Computed values

Pd2AgSn2 (P3m1, #156) | PET-OMat-S (machine-learned potential) | lowest optical phonon at the zone centre (negative if imaginary): 73.63 cm⁻¹
VCrC (P3m1, #156), on the lattice of HfCrC | PBEsol (remark: without LO-TO splitting) | highest zone-center phonon frequency: 612 cm-1
dimanganese nitride (P6_3/mmc, #194) | HSE06 | density of states within about 0.2 eV of the Fermi level: 0.468 states/eV per atom | shear modulus (Hill average): 216.8 GPa | Young's modulus (Hill average): 529.9 GPa | elastic constant C11: 582.0 GPa | elastic constant C12: 157.0 GPa | elastic constant C13: 164.6 GPa
Rb2SeO2F4 (I4/mmm) | HSE06 (remark: without LO-TO splitting) | highest zone-center phonon frequency: 896 cm-1
ordered InP0.25Sb0.75 (P3m1, #156) | PBEsol (remark: without LO-TO splitting) | highest zone-center phonon frequency: 291 cm-1
Pb4O2F2IBr (Cmm2) | HSEsol | bulk modulus: 38 GPa
ScGaWO6 (P-31c), on the lattice of ScInWO6 | r2SCAN | calculated band gap: 2.52 eV
tetragonal silver gallium disulfide, -4.5% biaxial strain in the (001) plane | optB88-vdW | calculated band gap: 0.96 eV; vs lab value: unstrained AgGaS2 (I-42d): band gap 2.7 eV
SrGe4O9 (C2, #5), on the lattice of CaGe4O9 | BLYP+D3(BJ) | calculated smallest direct gap: 2.867 eV
MgScTa (I4mm, #107) | LDA+SOC | volume: 19.6 Å³/atom
TiNb2Si2C5 (P3m1, #156) | LDA | volume: 12.0 Å³/atom
HfNb2Te6 (P-31m, #162) | vdW-DF-cx | formation energy: -0.54 eV/atom
Ca2Y6Ga3Si (I4mm, #107) | HSE12+SOC | density of states within about 0.4 eV of the Fermi level: 0.555 states/eV per atom
CaInAlS4 (Cmcm, #63) | r2SCAN | lattice constant a: 7.556 Å | lattice constant b: 11.59 Å | lattice constant c: 7.732 Å | density: 3.042 g/cm³ | mean distance to the nearest neighbour: 2.365 Å
SrZn2Ag3 (P6/mmm), on the lattice of SrMg2Ag3 | HSE06 | calculated band gap: 0.00 eV
Rb2TeBrCl5 (Cm, #8) | r2SCAN | density: 3.251 g/cm³ | mean distance to the nearest neighbour: 2.781 Å | lattice constant a: 10.35 Å | lattice constant b: 10.52 Å | lattice constant c: 7.345 Å | β of the conventional cell: 134.7 °
Pb6SSe5 (C2/m), -0.5% biaxial strain in the (100) plane | HSE06 | calculated band gap: 0.72 eV
Sc3Sb2Te (P-3m1) | HSE06 | lowest optical phonon at the zone centre (negative if imaginary): 91.89 cm⁻¹
lithium zinc orthophosphate (I-4, #82) | PBEsol+U | lowest optical phonon at the zone centre (negative if imaginary): 174.2 cm⁻¹
CaMn2P2 (P2_1/m, #11) | PBEsol (remark: doubtful) | volume: 15.2 Å³/atom
LaIr2GeSi (I4mm, #107) | AM05 | volume: 17.7 Å³/atom
K2InBiBr6 (R3, #146) | MVS | hole mass (harmonic mean over directions): 0.371 m_e
CaAlYZn (P4mm) | PET-OMat-S (machine-learned potential) (remark: without LO-TO splitting) | highest zone-center phonon frequency: 215 cm-1
SnGe3Se3Te (Pm), -2.4% biaxial strain in the (001) plane | revTPSS | calculated band gap: 0.15 eV